DFT results

tetragonal Ag5Cu (P4/nmm) by DFT-r2SCAN => theoretical energy band gap 0.0 eV
CaCo2Si2 (I4/mmm) by DFT-r2SCAN => magnetization M 0.0 μB per atom
tetragonal Ag2CaGeSe4 (I-42m) by DFT-r2SCAN => theoretical density 4.87 g/cm³, E_hull (compound itself excluded from the hull) 64 meV per atom, crystal binding energy relative to isolated atoms 3.43 eV/atom
orthorhombic CuSiY2 (Amm2) by r2SCAN+rVV10 => average energy of a set of vacancies 1.98 eV
orthorhombic Mn4Sn3 (Pnma) by DFT-r2SCAN => incompressibility 60 GPa
Ni7Ge3 (Cmmm), (010) surface by RPBE (remark: on (010), next to Ni) => RPBE energy barrier for dissociative chemisorption of H2O(g) 1.08 eV, dissociation barrier of adsorbed H2O (RPBE) 1.25 eV, transition-state energy E_TS for dissociative adsorption of H2O with the RPBE functional 1.08 eV
trigonal CuPdSb2 (P-3m1) by DFT-r2SCAN => magnetization M 0.0 μB per atom
tetragonal Al2S4Sn (P4/n) by r2SCAN+rVV10 => theoretical density 3.15 g/cm³, crystal binding energy relative to isolated atoms 4.33 eV/atom
MgGa2SiP4 (Pmn21), (110) surface by DFT-r2SCAN => surface formation energy 0.7 J/m2
hexagonal C2MoZr (P6_3/mmc), (10-12) facet by DFT-r2SCAN => surface formation energy 2.5 J/m2
Mg6Cd23SnSe30 (P1) by HSEsol => theoretical energy band gap 0.9 eV
Cu8Ni4Fe3AlS16 (P-4) by DFT-r2SCAN => average volume per atom 18 A^3/atom
cubic MgNZr3 (Pm-3m), (221) facet by DFT-r2SCAN => WF 3.7 eV
trigonal BiF6Li (P-3) by HSE06+D3 => heat of formation -2.2 eV/atom
Rb2CaSnO4 (I-4) by r2SCAN+rVV10 => heat of formation -2.1 eV/atom
monoclinic Cu3HfO12Ta3 (P2/c) by DFT-r2SCAN => average volume per atom 11 A^3/atom